DFT results

Crystal & System & Method & Remark & ¹⁷O quadrupolar coupling constant C_Q [MHz] & Quadrupolar asymmetry \\
\hline
underdense amorphous InGaZnO$_4$ of density 4.75 g/cm³ & O atom (bonded to 2 Ga and 1 Zn; 2.08 Å from the defect) at an O vacancy holding two H (charge +2; as one H on metal and a hydroxyl; the missing O was bonded to 2 In, 1 Ga and 1 Zn; nearest metals Ga at 1.9 Å, In at 2.2 Å, In at 2.6 Å, Zn at 2.6 Å and Zn at 3.5 Å) & r2SCAN & such values missed their lab check; a learned potential made the glass & -4.28 & 0.84 \\